Computed values

Tl2YNpO6 [Fm-3m] / r2SCAN / conduction-band effective mass 18.00 m_e
lead monotelluride (PbTe) [P6$_{3}$/mmc] / r2SCAN+rVV10 shifted to the HSE06 gap / ordinary refractive index at 589 nm 4.56 / refractive index n in the crystallographic c direction at λ = 589 nm 8.14; vs measured: PbTe (Fm-3m): refractive index = 5.5 (infrared, over 3.5-40 um), refractive index = 5.48 (at 18520 nm)
CuMg2AlSe4 [I-42m] / r2SCAN / electron DOS effective mass 0.19 m_e / effective conduction band density of states (300 K) 2.1e+18 per cm³ / ΔE to next CB 0.53 eV / valence-band hole effective mass 3.3 m_e / hole DOS mass m$_{dh}$ 3.8 m_e / valence-band effective DOS at room temperature 1.9e+20 per cm³
Fe$_{2}$IrGe [F$\bar{4}$3m] / r2SCAN / volume dependence of the magnetic moment, ∂ln m/∂ln V 0.82 / bulk modulus under hydrostatic loading 205 GPa
cobalt indate (CoIn$_{2}$O$_{4}$) [Fd$\bar{3}$m] / r2SCAN+U shifted to the HSE06 gap / static refractive index n(0) 1.98 / ε$_{∞}$ 3.90 / refractive index n (λ = 589 nm) 2.03 / energy at which direct absorption first reaches 1 per micrometre 3.26 eV / theoretical absorption onset relative to the band gap 0.83 eV / energy at which direct absorption first reaches 10 per micrometre 4.30 eV
LaPdCuGa$_{2}$ [P4/nmm] / r2SCAN / mean Bader atomic volume of lanthanum 22.0 Å^3 / mean Bader atomic volume of palladium 22.4 Å^3 / mean Bader atomic volume of copper 16.7 Å^3 / mean Bader atomic volume of gallium 17.1 Å^3
LaIrSi [P6$_{3}$/mmc] / r2SCAN / C$_{abs}$/V of a small sphere in water (400–700 nm) 18 μm²/μm³ / C$_{abs}$/V of a small sphere in water (700–1350 nm) 6.5 μm²/μm³
Mn$_{2}$Nb$_{2}$O$_{7}$ [C2/m] / r2SCAN+U / volume per atom 14 Å³/atom